DFT results

low-density amorphous InGaZnO₄ (5.24 g/cm³), In atom (bonded to 6 O; 3.83 Å from the defect) at an O vacancy (charge +2; the missing O was bonded to 1 In, 1 Ga and 2 Zn; nearest metals In at 2.3 Å, Zn at 2.4 Å, Zn at 2.5 Å, Ga at 2.8 Å and Zn at 3.4 Å) | r2SCAN (remark: not checked against measurements; a learned potential made the glass; without the cell's charged background, about 0.2 eV higher per unit of positive charge; with the core hole its sign may differ) | In 1s binding energy shift in the initial-state approximation, relative to the In mean in the pristine film: 0.52 eV | initial-state indium 1s core-electron binding energy minus that of the same atom without the defect: 0.35 eV